* adsorbate-free amorphous HfO2, reaction Hf* + 2 BBr3(g) → [2 B in Hf's place, with 2 Br adsorbed]* + HfBr4(g) at a top Hf atom (originally bonded to 5 O), 1.19 nm² supercell: HSE06-D3(BJ)//r2SCAN+rVV10 (remark: not checked against measurements; one patch of a glass that a learned potential made; the new atom lies far from the old one's site) calculated reaction energy of the conversion reaction -5.05 eV
* gas-phase dissociative ionization e⁻ + BMe2(OiPr) → BMe(OiPr)⁺ + CH3 + 2 e⁻: CCSD(T)//ωB97X-D3(BJ) (remark: not checked against measurements) thermodynamic threshold energy at 0 K 9.80 eV
* Re(0001) with its terrace covered by 1.0 F per nm², etch step *ReF + *F → ReF2(g) (the Re is an adatom, and takes F from the terrace), 1.05 nm² supercell: r2SCAN+rVV10 qTS(F) of the reacting atom (Bader) -0.70 e
* C–H activation step 1,3-CHD(ad) → c-CH2CHCHCHCHCH(ad) + H(ad) on ruthenium (10-15), chd: 1,3-cyclohexadiene: r2SCAN+rVV10//rev-vdW-DF2 (remark: not checked against measurements) reaction energy with each species adsorbed separately -0.49 eV